Within r²SCAN, Ba2CuPd3Zn4 (space group C222) (-1% uniaxial strain along [100]) is found to have a length of lattice vector a of 6.535 Å, a cell length b of 10.17 Å, a cell parameter along the c axis of 6.266 Å, a ρ of 7.330 g/cm^3, a ⟨dNN⟩ of 2.704 Å and a minimum distance from Pd to its nearest neighbors of 2.542 Å.

HfO6Sr2Ti (space group P4/mmm, no. 123) (at a pressure of 2.5 GPa) was studied in HSE06, where its length of lattice vector a equals 4.002 Å, its cell parameter along the c axis equals 7.934 Å, its ρ equals 6.503 g/cm^3, its ⟨dNN⟩ equals 2.122 Å, its minimum distance from Sr to its nearest neighbors equals 2.753 Å and its distance from Sr to its farthest first-shell neighbor equals 2.884 Å.

HfN4Ti2Zr (space group R3m, no. 160) (at a pressure of 9 GPa) was studied in r²SCAN, where its length of lattice vector a equals 3.085 Å, its cell parameter along the c axis equals 30.17 Å, its ρ equals 8.440 g/cm^3, its ⟨dNN⟩ equals 2.162 Å, its minimum distance from Ti to its nearest neighbors equals 2.126 Å and its distance from Ti to its farthest first-shell neighbor equals 2.162 Å.

CrCo2Ge (space group P4/mmm) was studied in PBEsol, where its length of lattice vector a equals 3.917 Å, its cell parameter along the c axis equals 2.967 Å, its ρ equals 8.846 g/cm^3, its ⟨dNN⟩ equals 2.457 Å, its minimum distance from Ge to its nearest neighbors equals 2.457 Å and its distance from Ge to its farthest first-shell neighbor equals 2.967 Å.